Computed values

RPBE run on rock-salt TiC (space group Fm-3m), carbon-site chlorine (remark: not checked against measurements) finished: elastic dipole P, with P_ij = P δ_ij (positive for expansion of the host) = 16.5 eV
DFT (PBEsol) run on diamond-cubic Ge, titanium in an interstitial position, in the lowest-lying minimum on its diffusion path (remark: the same calculation in r2SCAN missed its lab check) finished: isotropic elastic dipole in charge state +1 with the Fermi level at the VBM (positive for lattice expansion) = 6.3 eV
DD-r2SCAN run on rock-salt MgO, magnesium-site platinum, ground-state configuration in each charge state (remark: not checked against measurements) finished: isotropic elastic dipole in charge state +2 with the Fermi level at the VBM (positive for lattice expansion) = 5.1 eV
DFT (PBEsol) run on Al (space group Fm-3m), Li on Al's site (remark: this method missed its lab check) finished: elastic dipole P, with P_ij = P δ_ij (positive for expansion of the host) = -0.5 eV
r2SCAN meta-GGA run on bcc Mo, vacancy, in the lowest-lying minimum on its diffusion path (remark: the same calculation in PBEsol missed its lab check) finished: elastic dipole P, with P_ij = P δ_ij (positive for expansion of the host) = -9.4 eV
DD-r2SCAN run on diamond cubic Si (space group Fd-3m), gallium in an interstitial position, ground-state configuration in each charge state finished: isotropic elastic dipole in charge state +1 with the Fermi level at the VBM (positive for lattice expansion) = 8.8 eV
HSE06 hybrid DFT run on zinc-blende SiGe (space group F-43m), interstitial Na, an ordered alloy, in the lowest form on its migration path (remark: not checked against measurements) finished: isotropic elastic dipole in charge state +1 with the Fermi level at the VBM (positive for lattice expansion) = 8.5 eV
r2SCAN meta-GGA run on α-Ta, substitutional antimony atom (remark: the same calculation in PBEsol missed its lab check) finished: elastic dipole P, with P_ij = P δ_ij (positive for expansion of the host) = 3.3 eV